Compound, Case, Theory, Remark, "Distance from the W atom to its nearest neighbour, Ge (charge -1) [Å]", Displacement of the W atom from the lattice site (charge -1) [Å]
diamond-cubic germanium, W on a lattice site, r²SCAN, this charge state isn't settled, 2.43, 0.01